According to r²SCAN, In₂Al₄N₃P₃ [P3m1] has a mass per unit volume of 3.910 g/cm3, an avg. NN distance r_NN of 2.106 Å, an a-axis lattice constant of 3.595 Å, a lattice parameter c of 17.92 Å and a mean distance between the P site and its first-shell neighbors of 2.330 Å.
According to GGA-PBEsol, Sr₂Se₃ [P1̄] has an elastic Debye temperature θ_D of 203.2 K.
At the r²SCAN+D3(BJ) level, HfV₂SnS₈ [P2/m] (no spin) shows an atomic volume of 20 Å³ per atom.
According to SevenNet-l3i5 (machine-learned potential), WMoRuCu [Pmm2] (remark: without LO-TO splitting) has a maximum zone-center phonon frequency (no LO-TO splitting) of 231 cm⁻¹.